Simulation summary

crystal  system  theory  remark  result
wurtzite GaN  nickel in an interstitial position, charge +1, spin 1/2, about Cs symmetry, nucleus: N with 4 Ga at 1.94 to 2.07 Å and 1 Ni at 1.98 Å, 1.98 Å from the atom with the most spin, mean of 2 alike  DFT-HSE06  -  smallest-magnitude principal value of the ¹⁴N hyperfine tensor 4.37 MHz; ¹⁴N HFC principal value Aii (second largest in magnitude) 4.70 MHz; ¹⁴N hyperfine A-tensor eigenvalue with the largest absolute value 10.3 MHz; part of the ¹⁴N hyperfine constant a_iso due to core-electron spin polarization -1.09 MHz
α-cristobalite SiO2(101) with 4.9 single silanols per nm²  recoil ejection of H from the surface, one trajectory with 7.426 eV imparted along the outward normal to the topmost atom, H, held to the surface by 1 H-O bond, 1.63 nm² surface cell at 0 K  r²SCAN molecular dynamics  -  maximum attractive force on the departing H atom 5.49 eV/Å; H rise at F_max 0.97 Å; exit angle relative to the surface normal as the hydrogen breaks free 67 °; lateral translational energy of H upon detachment from the surface 1.40 eV; instantaneous kinetic energy of the substrate atoms as the H breaks clear 0.12 eV; maximum displacement magnitude among slab atoms when the H recoil has just cleared the surface 0.18 Å
adsorbed hydrogen atom on a ruthenium (0001) surface already carrying 2.5 cyclopentadienyl ligands per square nanometer  periodic surface cell of 1.59 square nanometres  optB88-vdW//rev-vdW-DF2  the same calculation in rev-vdW-DF2 missed its lab check on clean surfaces  formation energy relative to H2(g) -0.67 eV
a-Al2O3 (7.2 OH/nm²)  reaction O-H* + MoO2Cl2 → O-MoO2Cl* + HCl at a full inhibitor layer of methanethiol (bound by MeSH + OH* → CH3S* + H2O; 4.5 per nm²), less one molecule per cell,, 1.11 nm² periodic slab model  r²SCAN+rVV10  an unconfirmed saddle; one patch of a glass that a learned potential made; the slab has a lower form  dTS(H–Cl), reacting atoms 1.76 Å; dTS(Mo–O), reacting atoms 2.00 Å; dTS(O–H), reacting atoms 1.06 Å; dTS(Mo–Cl), reacting atoms 3.25 Å
a-HfO2 (6.7 OH/nm²)  reaction Ru(tmm)(CO)3 → Ru(tmm)(CO)2* + CO (Ru(tmm)(CO)3 = tricarbonyl(trimethylenemethane)ruthenium) at a full inhibitor layer of (dimethylamino)trimethylsilane (bound by SiMe3(NMe2) + H* → SiC3H9* + C2H7N; 2.5 per nm²), less one molecule per cell,, 1.19 nm² periodic slab model  ωB97M-V//r²SCAN+rVV10  not checked against measurements; an unconfirmed saddle; one patch of a glass that a learned potential made; the top may be a constrained point on the way into the layer  apparent activation energy relative to the separated reactants 0.90 eV; transition-state energy relative to the adsorbed state 1.75 eV; increase in TS energy caused by the inhibitor, relative to the uninhibited surface, each at its best site 0.19 eV
HBr_ads → Br_ads + H_ads on the (110) surface of tungsten  -  r²SCAN+rVV10//rev-vdW-DF2  not checked against measurements  ΔEr (each adsorbed species calculated separately) -2.79 eV
a-InGaZnO4 (cooling rate 3 K/ps)  Ga atom (neighbours O at 1.80, 1.84 and 1.91 Å; H at 1.59 Å; nearest metal Ga at 3.02 Å; 1.59 Å from the defect) at an O vacancy holding one H (charge -1; as H on metal; the missing O was bonded to 2 Ga and 2 Zn; nearest metals Zn at 1.3 Å, Zn at 1.6 Å, Ga at 2.3 Å, In at 2.8 Å and Ga at 3.2 Å)  DFT-r2SCAN  such values missed their lab check; a learned potential made the glass; it may ionize in a larger cell; metals trap two of the electrons, and in HSE06 such forms are almost never as stable as charge +1  NQCC C_Q for Ga-71 20.2 MHz; asymmetry parameter of the nuclear quadrupole interaction 0.47
face-centred cubic Rh(111) / O / face-centred cubic Rh(111) stack with O at 28.4 × 10¹⁴ cm⁻²  listed from the bottom up, close-packed rows parallel, the two leads twinned  r²SCAN + Landauer transport  this method missed its lab check on sharp joins of pure metals; an idealized interface; it has moments that may be an artifact  ASR (area-specific resistance) 5.23 fΩ m²; average reflection probability R 91.9 %; areal Landauer conductance 0.1759 ×10¹⁵ S/m²